Zr on Nb's site in amorphous Ni60Nb40, mean over sites by PBEsol on r²SCAN geometries (remark: the same calculation in r2SCAN missed its lab check; a learned potential made the glass; only 2 sites gave a value; sites were chosen for an easy hop of the host's atom) -> Ea(vacancy hop) − Ea(Nb self-hop), from barrier difference minus vacancy binding -0.62 eV